According to r2SCAN+U, BaCr₂(SeO₃)₄ (#2) has a theoretical band gap of 3.1 eV.
According to r²SCAN, Ca3Ce2TiP6 (C2/m) has a mean Bader basin volume (Ca) of 13.8 Å³, a mean Bader basin volume (Ce) of 19.3 Å³, a mean Bader basin volume (Ti) of 10.7 Å³ and a mean Bader basin volume (P) of 30.8 Å³.
According to r²SCAN, La₂PtZn₃Ge₄ (#115) has a volume of 20 Å³ per atom.
At the r²SCAN level, Pd₄In₃Al (#123) shows a resistivity times mean free path along worst axis of 12.1 ×10⁻¹⁶ Ω m².
At the r²SCAN level, Ta₄FeC₂ (#63) shows a formation energy of -0.5 eV per atom.
According to r²SCAN, Cu6ZnIn (P-6m2) has an interband ε2 (3 eV) of 6.8 and an interband ε2 (5 eV) of 6.2.
At the r2SCAN+rVV10 level, C₆H₁₄N₂O₁₀ (#2) shows a mean Bader charge (C) of 0.45 e, a mean Bader charge (H) of 0.41 e, a mean Bader charge (O) of -0.93 e and a mean Bader charge (N) of 0.45 e.
According to r²SCAN, TlRhUS₃ (#63) has a mean Bader charge (Tl) of 0.61 e, a mean Bader charge (Rh) of 0.09 e, a mean Bader charge (U) of 2.00 e and a mean Bader charge (S) of -0.90 e.
At the r²SCAN level, KNaHfF₆ (#163) shows an energy above hull of 32 meV/atom, a cohesive energy of 5.16 eV/atom, a density of 3.75 g/cm³ and a formation energy with spin-orbit coupling of -3.654 eV/atom.
According to r²SCAN, Sr₆IrGa (#38) has a field gradient Vzz (Ga) of 8.42 ×10²¹ V/m², a field gradient's asymmetry (Ga) of 0.87, a quadrupole coupling size (Ga) of 34.8 MHz and a highest NQR line (Ga) of 19.5 MHz.
According to HSE, AgZnF₅ (#2) has a theoretical least direct gap of 2.23 eV and a theoretical band gap with spin-orbit coupling of 2.11 eV.
At the r²SCAN level, PrNiP (#194) shows a states at the Fermi level of 0.64 per eV per atom.
According to r2SCAN+U, Na₂Fe(HPO₃)₂ (#62) has a mean Bader charge (Na) of 0.90 e, a mean Bader charge (Fe) of 1.55 e, a mean Bader charge (H) of -0.61 e, a mean Bader charge (P) of 3.67 e and a mean Bader charge (O) of -1.58 e.
According to r²SCAN, K₃CaIr₂O₉ (#194) has a plasma frequency of 0.59 eV, a rms Fermi velocity of 0.72 ×10⁵ m/s, a resistivity times mean free path of 120 ×10⁻¹⁶ Ω m², a lowest plasma frequency of 0.28 eV, a highest plasma frequency of 0.69 eV and a resistivity times mean free path along best axis of 87.8 ×10⁻¹⁶ Ω m².
According to HSE, Li₂SnSe₃ (#9) has a theoretical band gap of 2.2 eV.
According to r²SCAN, Sc8FeGa2 (C2/m) has a log moment slope with log volume of 2.95 and a hydrostatic bulk modulus of 66.8 GPa.
At the r²SCAN level, Ca₂YAg₉ (#166) shows a nearest neighbours (Ag–Ag) of 2.78 Å, a nearest neighbours (Ca–Ag) of 3.22 Å and a nearest neighbours (Y–Ag) of 3.23 Å.
At the r2SCAN+rVV10 level, BiSn₄Se₇ (#8) shows a theoretical band gap with spin-orbit coupling of 0.00 eV.
According to r²SCAN, LiCuF₂ (#166) has a mean Bader charge (Li) of 0.92 e, a mean Bader charge (Cu) of 0.65 e and a mean Bader charge (F) of -0.78 e.
According to r²SCAN, Y₅IrPd₂ (#55) has a states at Fermi level with spin-orbit coupling of 0.75 per eV per atom.
At the r2SCAN+U level, Cu₃MnV₄O₁₄ (#1) shows an electrons per atom (filled shells, Cu 3d) of 9.1, a band centre from the valence band top (filled shells, Cu 3d) of -4.28 eV, an electrons per atom (filled shells, Mn 3d) of 5.1, a band centre from the valence band top (filled shells, Mn 3d) of -2.64 eV, an electrons per atom (filled shells, V 3d) of 2.9 and a band centre from the valence band top (filled shells, V 3d) of -4.54 eV.
According to HSE, Mn₂Ga₂Se₅ (#164) has a theoretical least direct gap of 1.01 eV.
According to r2SCAN+rVV10 shifted to the HSE06 gap, BiH₄Cl (#11) has a refractive index at 589 nm (along a) of 2.08, a refractive index at 589 nm (perpendicular to the ab plane) of 2.38 and a refractive index at 589 nm (along b) of 3.07.
At the r²SCAN level, La2Pt8Sn (Amm2) shows an interband ε2 (0.5 eV) of 55, an interband ε2 (0.75 eV) of 54, an interband ε2 (1 eV) of 42, an interband ε2 (1.25 eV) of 39, an interband ε2 (1.5 eV) of 34 and an interband ε2 (2 eV) of 20.
At the r2SCAN+rVV10 level, TlEuS2 (R-3m) shows a mean Bader charge (Tl) of 0.62 e, a mean Bader charge (Eu) of 1.72 e and a mean Bader charge (S) of -1.17 e.
According to r²SCAN, YIr3Al2 (P6/mmm) has a states at Fermi level with spin-orbit coupling of 0.48 per eV per atom and a cohesive energy with spin-orbit coupling of 5.97 eV/atom.
At the r²SCAN level, Pd₅Cu₄Al (#123) shows a mean Bader basin volume (Pd) of 16.8 Å³, a mean Bader basin volume (Cu) of 11.0 Å³ and a mean Bader basin volume (Al) of 5.7 Å³.
According to r²SCAN, Y3Tl5 (Cmcm) has a formation energy of -0.4 eV per atom.
According to r2SCAN shifted to the HSE06 gap, Na₃ErV₂O₈ (#14) has a refractive index at long wavelengths of 1.86, an electronic permittivity of 3.45, a refractive index at 589 nm of 1.90, a birefringence at long wavelengths of 0.024, a birefringence at 589 nm of 0.026 and a Abbe number of 29.
At the r²SCAN level, Ca2Ni4Ge3 (Cmce) shows a colour CIELAB (L*) of 78, a colour CIELAB (a*) of 2, a colour CIELAB (b*) of 10 and a colour CIELAB (C*) of 10.
At the r2SCAN+rVV10 level, C₁₀H₈F₃NO (#2) shows a mean Bader charge (C) of 0.40 e, a mean Bader charge (H) of 0.07 e, a mean Bader charge (O) of -1.20 e, a mean Bader charge (N) of -1.30 e and a mean Bader charge (F) of -0.68 e.
According to r2SCAN+U shifted to the HSE06 gap, AlWO₄ (#12) has a refractive index at long wavelengths of 2.35, an electronic permittivity of 5.54, a refractive index at 589 nm of 2.49, a birefringence at long wavelengths of 0.489, a birefringence at 589 nm of 0.628 and an onset of direct absorption at 1 per μm of 2.50 eV.